## one Pb atom on free-standing pristine monolayer 1H-WSe2, where it lands
r²SCAN+rVV10 results
remark: this method missed its lab check
out-of-plane distance from the center plane of the sheet: 4.43 Å

## single Co atom on free-standing ML 1H-WS2 with one empty S column, at the saddle point for penetration through the sheet
r²SCAN+rVV10 results
out-of-plane distance from the center plane of the sheet: 0.00 Å
Bader charge on the Co atom: -0.48 e
Hirshfeld atomic spin moment, Co: 1.11 μB
net magnetic moment (spin): 1 μB
closest Co–W distance: 2.16 Å
structural deformation energy of the sheet: 3.88 eV

## one He atom on free-standing graphene with a six-atom hole (one ring), at the transition state for passing through
r²SCAN+rVV10 results
vertical distance from the central plane of the sheet: 0.01 Å
lateral dist. to defect center: 0.00 Å
He Bader charge: -0.02 e
minimum He(guest)–C(sheet) distance: 2.93 Å
pore expansion ⟨Δr∥⟩ (mean in-plane displacement of the nearest atoms, positive away from the guest): 0.00 Å
largest atomic shift in the 2D host lattice: 0.00 Å

## one Li atom on suspended graphene with a C mono-vacancy under 6% tensile biaxial strain, at the saddle point for penetration through the sheet
r²SCAN+rVV10 results
out-of-plane distance from the center plane of the sheet: 0.00 Å
Bader charge on the Li atom: 0.84 e
Hirshfeld atomic spin moment, Li: 0.15 μB
net magnetic moment (spin): 3 μB
closest Li–C distance: 1.85 Å
structural deformation energy of the sheet: 0.33 eV

## individual Li atom on a free-standing 1H-TaS2 membrane with a single-atom Ta vacancy, at the preferred binding site
rev-vdW-DF2 results
out-of-plane distance from the center plane of the sheet: 0.00 Å
Bader charge on the Li atom: 0.87 e
Hirshfeld atomic spin moment, Li: 0.00 μB
net magnetic moment (spin): 0 μB
closest Li–S distance: 2.60 Å
closest Li–Ta distance: 3.25 Å

## Fe adatom on a free-standing 1T-SnS2 monolayer with a nearest-neighbour S divacancy across the layer, one vacancy in the top and one in the bottom face, at its adsorption site
r²SCAN+rVV10 results
remark: this method missed its lab check
out-of-plane distance from the center plane of the sheet: 0.91 Å

## one Ag atom on free-standing pristine graphene, at 6% biaxial tension, at the transition state for passing through
r²SCAN+rVV10 results
out-of-plane distance from the center plane of the sheet: 0.17 Å
Bader charge on the Ag atom: 0.61 e
Hirshfeld atomic spin moment, Ag: 0.27 μB
net magnetic moment (spin): 1 μB
closest Ag–C distance: 1.97 Å
structural deformation energy of the sheet: 9.75 eV

## one Mn atom on defect-free freestanding single-layer 1T-PtSe2, at the saddle point for penetration through the sheet
r²SCAN+rVV10 results
out-of-plane distance from the center plane of the sheet: 0.13 Å
Bader charge on the Mn atom: 1.09 e
closest Mn–Se distance: 2.39 Å
closest Mn–Pt distance: 2.48 Å
structural deformation energy of the sheet: 4.64 eV

## isolated Sb atom on a suspended pristine 1H-MoSe2 monolayer, at its adsorption site
r²SCAN+rVV10 results
remark: this method missed its lab check
out-of-plane distance from the center plane of the sheet: 4.62 Å

## single Cs atom on free-standing ML 1H-MoS2 with one empty S column, at its adsorption site
r²SCAN+rVV10 results
remark: this method missed its lab check
out-of-plane distance from the center plane of the sheet: 3.72 Å

## isolated Hf atom on a suspended pristine 1H-WS2 monolayer, at the saddle point for penetration through the sheet
r²SCAN+rVV10 results
out-of-plane distance from the center plane of the sheet: 0.51 Å
Bader charge on the Hf atom: 1.70 e
Hirshfeld atomic spin moment, Hf: 0.04 μB
net magnetic moment (spin): 0 μB
closest Hf–S distance: 2.33 Å
closest Hf–W distance: 2.54 Å

## one K atom on free-standing graphene with a Stone-Wales defect, at the transition state for passing through
r²SCAN+rVV10 results
out-of-plane distance from the center plane of the sheet: 0.05 Å
Bader charge on the K atom: 0.74 e
Hirshfeld atomic spin moment, K: 0.01 μB
net magnetic moment (spin): 1 μB
closest K–C distance: 2.18 Å
structural deformation energy of the sheet: 9.86 eV

## one Xe atom on free-standing monolayer h-BN with a six-atom hole (one ring) whose 6 rim atoms each carry one H, at the transition state for permeation
r²SCAN+rVV10 results
vertical distance from the central plane of the sheet: 0.20 Å
lateral dist. to defect center: 0.00 Å
Xe Bader charge: 0.07 e
minimum Xe(guest)–H(sheet) distance: 2.38 Å
minimum Xe(guest)–B(sheet) distance: 3.14 Å
pore expansion ⟨Δr∥⟩ (mean in-plane displacement of the nearest atoms, positive away from the guest): 0.22 Å

## one Ni adatom on freestanding monolayer h-BN with a single V_B, in-plane lattice expanded by 2% biaxially, at the saddle point for penetration through the sheet
r²SCAN+rVV10 results
out-of-plane distance from the center plane of the sheet: 0.00 Å
Bader charge on the Ni atom: 1.09 e
Hirshfeld atomic spin moment, Ni: 0.75 μB
net magnetic moment (spin): 1 μB
closest Ni–N distance: 1.71 Å
structural deformation energy of the sheet: 0.77 eV

## one Al atom on defect-free freestanding single-layer 1T-TiS2, at the saddle point for penetration through the sheet
r²SCAN+rVV10 results
out-of-plane distance from the center plane of the sheet: 0.16 Å
Bader charge on the Al atom: 2.27 e
Hirshfeld atomic spin moment, Al: 0.04 μB
net magnetic moment (spin): 2.95 μB
closest Al–S distance: 2.13 Å
closest Al–Ti distance: 2.42 Å

## single Ta atom on free-standing ML 1H-TaS2 with one empty S column, at the saddle point for penetration through the sheet
rev-vdW-DF2 results
out-of-plane distance from the center plane of the sheet: 0.62 Å
Bader charge on the Ta atom: 0.78 e
Hirshfeld atomic spin moment, Ta: 0.00 μB
net magnetic moment (spin): 0 μB
closest Ta–S distance: 2.49 Å
closest Ta-Ta contact: 2.62 Å

## one Mg atom on free-standing monolayer 1H-MoSe2 with two neighbouring empty Se columns, where it lands
r²SCAN+rVV10 results
remark: this method missed its lab check
out-of-plane distance from the center plane of the sheet: 1.69 Å

## one Ru atom on free-standing monolayer 1T-HfS2 with two S vacancies, one in each face and as close as they can be, where it lands
r²SCAN+rVV10 results
remark: this method missed its lab check
out-of-plane distance from the center plane of the sheet: 1.55 Å

## one Ga adatom on unsupported monolayer graphene bearing a divacancy in the 555-777 configuration, at its adsorption site
r²SCAN+rVV10 results
remark: this method missed its lab check
out-of-plane distance from the center plane of the sheet: 2.16 Å

## Pt adatom on free-standing single-layer hexagonal BN with a four-atom vacancy (one N plus its three nearest neighbours) whose 6 rim atoms are singly H-terminated, at its adsorption site
r²SCAN+rVV10 results
remark: this method missed its lab check
out-of-plane distance from the center plane of the sheet: 2.00 Å

## single Cu atom on free-standing ML 1H-WSe2 with one empty Se column, at its adsorption site
r²SCAN+rVV10 results
remark: this method missed its lab check
out-of-plane distance from the center plane of the sheet: 1.95 Å

## isolated Sb atom on suspended pristine bilayer SiO2 (hexagonal), at its adsorption site
r²SCAN+rVV10 results
remark: this method missed its lab check
out-of-plane distance from the center plane of the sheet: 5.08 Å

## single Zn atom on free-standing graphene with a divacancy co-doped by N and O alternating over its 4 rim sites, at the saddle point for penetration through the sheet
r²SCAN+rVV10 results
out-of-plane distance from the center plane of the sheet: 0.97 Å
Bader charge on the Zn atom: 0.81 e
closest Zn–N distance: 2.06 Å
closest Zn–O distance: 2.19 Å
structural deformation energy of the sheet: 0.28 eV

## one Hf atom on free-standing graphene with a divacancy rebuilt as three pentagons and three heptagons, at the transition state for passing through
r²SCAN+rVV10 results
out-of-plane distance from the center plane of the sheet: 0.40 Å
Bader charge on the Hf atom: 2.06 e
closest Hf–C distance: 1.98 Å
structural deformation energy of the sheet: 9.85 eV

## one Sc atom on free-standing graphene with a four-atom hole (one C and its three neighbours), where it lands
r²SCAN+rVV10 results
remark: this method missed its lab check
out-of-plane distance from the center plane of the sheet: 0.85 Å

## one Na adatom on Stone-Wales-defective free-standing graphene, at its adsorption site
r²SCAN+rVV10 results
remark: this method missed its lab check
out-of-plane distance from the center plane of the sheet: 2.13 Å

## one Li atom on free-standing pristine monolayer h-BN, at 2% biaxial tension, at the transition state for passing through
r²SCAN+rVV10 results
out-of-plane distance from the center plane of the sheet: 0.06 Å
Bader charge on the Li atom: 0.80 e
Hirshfeld atomic spin moment, Li: 0.06 μB
net magnetic moment (spin): 1 μB
closest Li–N distance: 1.57 Å
closest Li–B distance: 1.68 Å

## one Mo atom on free-standing monolayer 1H-WSe2 with a vacancy of one W and all its six Se neighbours, at the transition state for passing through
r²SCAN+rVV10 results
out-of-plane distance from the center plane of the sheet: 0.33 Å
Bader charge on the Mo atom: 0.50 e
Hirshfeld atomic spin moment, Mo: 2.31 μB
net magnetic moment (spin): 0 μB
closest Mo–W distance: 2.96 Å
structural deformation energy of the sheet: 1.77 eV

## one Y atom on free-standing pristine monolayer 1H-MoS2, where it lands
r²SCAN+rVV10 results
remark: this method missed its lab check
out-of-plane distance from the center plane of the sheet: 2.96 Å

## single Y atom on a pristine graphene monolayer without a substrate, at its adsorption site
r²SCAN+rVV10 results
remark: this method missed its lab check
out-of-plane distance from the center plane of the sheet: 2.12 Å

## one Ta atom on defect-free freestanding single-layer 1T-PtSe2, at its adsorption site
r²SCAN+rVV10 results
remark: this method missed its lab check
out-of-plane distance from the center plane of the sheet: 0.32 Å

## single Sr atom on freestanding graphene with a four-atom vacancy (one C atom and its three neighbours missing), at its adsorption site
r²SCAN+rVV10 results
remark: this method missed its lab check
out-of-plane distance from the center plane of the sheet: 1.50 Å